Simulation summary

Task: estimate the PBEsol result for a thin film exposing the (001) face of PaC2 (protactinium dicarbide) (thickness ~9 Å, Ge replacing the outermost C atoms).
Answer: work function 4.85 eV

Q: What does PBE give for a neutral S vacancy in pyrite-type nickel disulphide (24 atoms per supercell)?
A: The density of states within about 0.4 eV of the Fermi level is 0.688 states/eV per atom, the spin polarisation near the Fermi level is -3.59 %, the net spin moment of the cell is 0.507 μB and the largest spin moment on one atom is 0.519 μB.

Task: estimate the PBE result for omega-phase titanium(10-10) (10.6 Å thick layer).
Answer: calculated band gap 0.00 eV
When bulk Ti (hexagonal) is measured, the band gap is 0 eV (a metal, no gap).

Task: estimate the PBEsol result for Sb incorporated on the Pb sublattice in rhombohedral PbCdSSe in R3m (sublattice concentration 1/7) (remark: doubtful).
Answer: substitution energy 1.04 eV

Task: estimate the PET-OMAD-S (machine-learned potential) result for a neutral H interstitial in 3C-SiC in F-43m (54-atom cell, Si-rich).
Answer: formation energy 1.57 eV

Task: estimate the PBEsol+D3(BJ) result for zinc blende cadmium(II) selenide(110) in F-43m (12.9 Å thick layer).
Answer: ionization energy 5.68 eV
In the lab, CdSe (phase not stated) shows an ionisation energy of 6.62 eV (single crystal, (110) face, 1x1 surface).

Task: estimate the PBEsol result for a neutral Te-on-Se antisite in Cd2SeTe in P3m1 (36-atom cell).
Answer: calculated gap between filled and empty levels 0.144 eV

Task: estimate the GFN1-xTB (tight binding) result for monoclinic Al2InGaP4 in Pm.
Answer: bulk modulus 71 GPa